formula  case  method  remark  energy of the crystal that it was cut from relative to the bulk monoclinic (P21/c) phase [meV per cation]
slab model of the orthorhombic Pbcn HfO2 (001) surface (free-standing, 2 cation layers)  indices based on a 4.9 × 5.7 × 5.2 Å unit cell, bare surfaces  LDA on r2SCAN+rVV10 geometries  not checked against measurements  184.9